Computed values

silicon (Si), substitutional Zn atom, charge 0, spin 1, about C3v symmetry, nucleus: Si with 4 Si at 2.36 to 2.37 Å, 5.94 Å from the atom with the most spin, mean of 6 alike by PBEsol on HSE06 geometries (remark: the ground state is unsure; sensitive to the k-mesh) → local spin population from Voronoi analysis 0.029 electrons